Simulation summary

an isolated pair of neutral As and Te atoms, lowest electronic state found, relative to the separate atoms by scalar-relativistic Hartree-Fock (remark: not checked against measurements) => V(r = 0.8 Å) 518.3 eV, V(r = 0.9 Å) 318.2 eV, V(r = 1 Å) 200.3 eV, V(r = 1.1 Å) 130.0 eV, V(r = 1.2 Å) 86.45 eV, V(r = 1.3 Å) 58.16 eV
O vacancy with added NH near the interface of Si4O5N2 on Si(001), 0.3 Å into the amorphous Si4O5N2 from interface 1 by r2SCAN (remark: one site in one model; shallow levels aren't counted) => equilibrium charge state for any Fermi level position in the Si gap 0.00 e
surface reaction Al(CH3CH(CH2)CH3)I2(ads) → Al(CH3CH(CH2)CH3)I(ads) + I(ads) on aluminum-terminated Al3Ti(110) by harmonic transition-state theory on rev-vdW-DF2 (remark: this method missed its lab check on barriers; an adsorbate has partly split) => log10 of the forward rate coefficient in s⁻¹ at 200 °C 11.8, log10 of the forward rate coefficient in s⁻¹ at 300 °C 11.9, log10 of the forward rate coefficient in s⁻¹ at 400 °C 12.0
B substituting for Si at the coincidence interface of C54 TiSi2(001) with two sheets of graphene, one solute atom per 0.59 nm², matched at 1:4 surface cells, rotated by 0.1°, graphene strained by -2.8% and -3.4%, with a the shortest axis and c the longest by r²SCAN+rVV10 (remark: not checked against measurements; an idealized interface, with no sites tried inside the graphene) => ΔE_seg for the lowest-energy segregation site, bulk TiSi2 substitutional reference (negative = attractive) -1.39 eV
AlN (wurtzite), Mg content 8.33% and Si content 8.33% of cation sites, (0001) film at +2% biaxial strain, one quasi-random Al40Mg4Si4N48 cell, single domain by r²SCAN+rVV10 (remark: not checked against measurements) => second-order elastic constant C11 354 GPa, second-order elastic constant C12 108 GPa, second-order elastic constant C13 105 GPa, second-order elastic constant C33 305 GPa, second-order elastic constant C44 124 GPa
vacancy-compensated Ca-doped Pca2₁ HfO2, Ca on 3.12% of cation sites and vacancies on 1.56% of O sites, (111) film at +2% biaxial strain, one quasi-random Hf31CaO63 cell, uniform polarization reversal with the polar and spacer layers swapping roles by r2SCAN (remark: the same calculation in r2SCAN+rVV10 missed its lab check; another path to the same state is lower; real films switch at far lower fields) => ideal coercive field from the steepest point of the switching energy profile, forward 10.5 MV/cm, intrinsic coercive field for backward switching, from the steepest slope of the energy path 9.3 MV/cm
bare (110)-oriented molybdenum surface, surface Mo atom (bonded to 10 Mo, and to Al of the adsorbate; 0.1 Å above the adsorbate-free surface's top heavy atom; one of 2 alike) beside intact adsorbed AlMe2Cl, coverage 0.89 per nm² by RPBE ΔSCF on r²SCAN+rVV10 geometries (remark: its lab check passed, but had no case like this; at best metastable, as a reacted form is lower) => Mo 3d5/2 core-level binding energy relative to E_F (calibrated against one experimental peak) 227.74 eV, Mo 3d5/2 chemical shift referenced to the substrate's own Mo 3d5/2 line -0.15 eV
one Cu atom on a substrate-free 1T-TiS2 single layer with an isolated S vacancy in the upper atomic plane of S, where it lands from below by r²SCAN+rVV10 (remark: this method missed its lab check) => z coordinate relative to the sheet's mid-plane -1.68 Å